Computed values

According to SevenNet-l3i5 (machine-learned potential), Fe₄Co₄PtNi (Amm2, orthorhombic) (remark: without LO-TO splitting) has a highest optical phonon frequency at Γ of 247 1/cm.
According to HSE06, CsRhS₂ (R3m, rhombohedral) (remark: without LO-TO splitting) has a highest optical phonon frequency at Γ of 331 1/cm.
At the GGA-PBEsol level, InGa₃PSb₃ (Amm2, orthorhombic) (remark: without LO-TO splitting) shows a highest optical phonon frequency at Γ of 310 1/cm.
According to r²SCAN, Sr₂Hg₃ZnGa₄ (P-4m2, tetragonal) (remark: without LO-TO splitting) has a highest optical phonon frequency at Γ of 185 1/cm.
According to PET-OMAD-S (machine-learned potential), InGa₅BN₇ (R3m, rhombohedral) (remark: without LO-TO splitting) has a highest optical phonon frequency at Γ of 1103 1/cm.
According to EAM (force field), Mg₅Pd₄Co (P4/mmm, tetragonal) (remark: without LO-TO splitting) has a highest optical phonon frequency at Γ of 339 1/cm.
According to PET-MAD-S 1.6+D3(BJ) (machine-learned potential), Al₇NP₆ (I-4m2, tetragonal) (remark: without LO-TO splitting) has a highest optical phonon frequency at Γ of 572 1/cm.
According to GGA-PBEsol, SrAg₃Al₂ (P6/mmm, hexagonal) (remark: without LO-TO splitting) has a highest optical phonon frequency at Γ of 278 1/cm.
According to MACE-MPA-0 (machine-learned potential), Co5Ni7 (Cmmm) (remark: without LO-TO splitting) has a highest optical phonon frequency at Γ of 261 1/cm.
According to GFN1-xTB (tight binding), Pd8Ag (I4/mmm) (remark: without LO-TO splitting) has a highest optical phonon frequency at Γ of 177 1/cm.
At the rVV10 level, C14H14N4O4 (P-1) (at 2 GPa) (remark: without LO-TO splitting) shows a highest optical phonon frequency at Γ of 3160 1/cm.
According to r²SCAN, CuAg2VS3Se (Cm) (remark: without LO-TO splitting) has a highest optical phonon frequency at Γ of 414 1/cm.
According to MACE-MPA-0 (machine-learned potential), Ta₃PdNi₂ (P4/mmm, tetragonal) (remark: without LO-TO splitting) has a highest optical phonon frequency at Γ of 183 1/cm.
At the EAM (force field) level, Pd₂Pt₂Cu (Cmcm, orthorhombic) (remark: without LO-TO splitting) shows a highest optical phonon frequency at Γ of 225 1/cm.
At the MACE-MPA-0 (machine-learned potential) level, WMn4 (I4/m) (remark: doubtful: it relaxed to a cell whose proportions differ from the given one's by over 8%; without LO-TO splitting) shows a highest optical phonon frequency at Γ of 201 1/cm.
At the r²SCAN level, USi₃ (Pm-3m, cubic) (under biaxial strain of +1.5% in the (001) plane) (remark: without LO-TO splitting) shows a highest optical phonon frequency at Γ of 305 1/cm.